Formula, Symmetry, System, Theory, Remark, Result
AlLuO3, R3m, -, LDA, -, hole effective mass (harmonic mean over directions) 0.858 mₑ
Li2RbCsGeO4, P-1, -, r2SCAN, doubtful, hole effective mass (harmonic mean over directions) 4.437 mₑ
C16H4F10N4, P-1, at 4 GPa, rVV10, doubtful, hole effective mass (harmonic mean over directions) 2.199 mₑ
Bi2O2S, Pnnm, +0.5% biaxial strain in the (100) plane, PBEsol, doubtful, hole effective mass (harmonic mean over directions) 0.822 mₑ
Sn4HfSe10, P-3m1, +1% biaxial strain in the (0001) plane, LDA, -, hole effective mass (harmonic mean over directions) 0.626 mₑ
Ag2SiO3, P212121, -0.8% uniaxial strain along [010], r2SCAN, -, hole effective mass (harmonic mean over directions) 2.101 mₑ; strain energy 0.125 meV/atom; uniaxial normal stress (compression negative) -0.310 GPa
Mo2MgCaN6, P1, +2% biaxial strain in the (010) plane, r2SCAN, doubtful, hole effective mass (harmonic mean over directions) 1.043 mₑ
Zn3Cd2MgS6, P3m1, -, r2SCAN, -, hole effective mass (harmonic mean over directions) 0.618 mₑ
ordered Ga1.5Al1.5P2N, P3m1, -, r²SCAN+rVV10, doubtful: the gap is so narrow that the bands may be inverted, hole effective mass (harmonic mean over directions) 0.306 mₑ
Ga2Al3N5, C2/m, -, PBEsol, doubtful, hole effective mass (harmonic mean over directions) 0.693 mₑ
C7H3IN4, P21, at 3 GPa, r²SCAN+D3(BJ), doubtful, hole effective mass (harmonic mean over directions) 1.401 mₑ
RbKSnCl6, I-4, -, HLE16, doubtful, hole effective mass (harmonic mean over directions) 3.089 mₑ
Al2GaAs3, P3m1, -, r²SCAN+D3(BJ), -, hole effective mass (harmonic mean over directions) 0.231 mₑ
ordered In0.5Al0.5N, P-3m1, -, PBEsol, -, hole effective mass (harmonic mean over directions) 0.938 mₑ
Ga4In2SeS5, Cm, +1.8% shear strain between [010] and [100], r²SCAN+D3(BJ), -, hole effective mass (harmonic mean over directions) 0.402 mₑ; strain energy 0.411 meV/atom; τ_shear 0.306 GPa
ordered Bi2S0.5Te2.5, Cm, +1.5% shear strain between [010] and [001], rev-vdW-DF2, -, hole effective mass (harmonic mean over directions) 0.122 mₑ; strain energy 0.583 meV/atom; τ_shear 0.373 GPa